DFT results

DFT (r2SCAN) run on CdSO4 [#63] finished: max. phonon frequency = 1248 cm⁻¹, highest Γ-point LO phonon wavenumber = 1248 cm⁻¹, average phonon frequency = 470 cm⁻¹, Debye temperature ΘD based on the mean phonon frequency ⟨ω⟩ = 901 K, maximum phonon gap width Δω_max = 300 cm⁻¹, ZPE = 87.3 meV per atom
DFT (r2SCAN) run on Ba4CuNb3O12 [Im-3m] (remark: has imaginary modes; may be too low, without LO-TO splitting) finished: max. phonon frequency = 783 cm⁻¹
DFT (r2SCAN) run on CaCo2Ga3 [Cmcm] finished: max. phonon frequency = 300 cm⁻¹, average phonon frequency = 170 cm⁻¹, Debye temperature ΘD based on the mean phonon frequency ⟨ω⟩ = 326 K, maximum phonon gap width Δω_max = 0 cm⁻¹, ZPE = 31.6 meV per atom, specific heat cv at 298 K = 0.383 J g⁻¹ K⁻¹
DFT (r2SCAN) run on CoNi7 [P-6m2] finished: max. phonon frequency = 291 cm⁻¹, average phonon frequency = 196 cm⁻¹, Debye temperature ΘD based on the mean phonon frequency ⟨ω⟩ = 377 K, maximum phonon gap width Δω_max = 0 cm⁻¹, ZPE = 36.5 meV per atom, specific heat cv at 298 K = 0.393 J g⁻¹ K⁻¹
r²SCAN+rVV10 run on PdBiTe [#198] finished: max. phonon frequency = 162 cm⁻¹, average phonon frequency = 109 cm⁻¹, Debye temperature ΘD based on the mean phonon frequency ⟨ω⟩ = 208 K, maximum phonon gap width Δω_max = 8 cm⁻¹, ZPE = 20.2 meV per atom, specific heat cv at 298 K = 0.165 J g⁻¹ K⁻¹
DFT (r2SCAN) run on Eu2BN2Br [#166] (remark: may be too low, without LO-TO splitting) finished: max. phonon frequency = 1757 cm⁻¹
r²SCAN+U run on CoFeO(PO4) [Pnma] finished: max. phonon frequency = 1175 cm⁻¹, highest Γ-point LO phonon wavenumber = 1175 cm⁻¹, average phonon frequency = 448 cm⁻¹, Debye temperature ΘD based on the mean phonon frequency ⟨ω⟩ = 860 K, maximum phonon gap width Δω_max = 304 cm⁻¹, ZPE = 83.4 meV per atom
DFT (r2SCAN) run on NaAsS2 [#14] finished: max. phonon frequency = 430 cm⁻¹, highest Γ-point LO phonon wavenumber = 430 cm⁻¹, average phonon frequency = 185 cm⁻¹, Debye temperature ΘD based on the mean phonon frequency ⟨ω⟩ = 356 K, maximum phonon gap width Δω_max = 54 cm⁻¹, ZPE = 34.5 meV per atom
r²SCAN+U run on SrFe(PO4)F2 [P21/c] finished: max. phonon frequency = 1153 cm⁻¹, average phonon frequency = 402 cm⁻¹, Debye temperature ΘD based on the mean phonon frequency ⟨ω⟩ = 772 K, maximum phonon gap width Δω_max = 284 cm⁻¹, ZPE = 74.8 meV per atom, specific heat cv at 298 K = 0.592 J g⁻¹ K⁻¹
r²SCAN+U run on cubic perovskite CoTlF3 (remark: may be too low, without LO-TO splitting) finished: max. phonon frequency = 485 cm⁻¹
r²SCAN+rVV10 run on 2H-MoSeS [P63mc] finished: max. phonon frequency = 442 cm⁻¹, average phonon frequency = 249 cm⁻¹, Debye temperature ΘD based on the mean phonon frequency ⟨ω⟩ = 477 K, maximum phonon gap width Δω_max = 42 cm⁻¹, ZPE = 46.3 meV per atom, specific heat cv at 298 K = 0.317 J g⁻¹ K⁻¹
DFT (r2SCAN) run on Sr2AlRuO6 [Fm-3m] finished: max. phonon frequency = 825 cm⁻¹, average phonon frequency = 345 cm⁻¹, Debye temperature ΘD based on the mean phonon frequency ⟨ω⟩ = 663 K, maximum phonon gap width Δω_max = 55 cm⁻¹, ZPE = 64.2 meV per atom, specific heat cv at 298 K = 0.486 J g⁻¹ K⁻¹